We ran DFT-r2SCAN on MgCoGe$_{2}$ [Cmcm, No. 63] and found that its λ at the reflectance dip is 500 nm and its minimum reflectance of the dip is 49 %.

We ran DFT-r2SCAN on ScHf$_{2}$Zr$_{3}$N$_{6}$ [C2/m, No. 12] and found that its shear modulus is 167 GPa, its modulus of elasticity is 413 GPa, its lateral contraction ratio ν is 0.24, its ρ$_{calc}$ is 8.93 g/cc, its bulk modulus B is 261 GPa and its universal anisotropy factor A$_{U}$ is 0.24.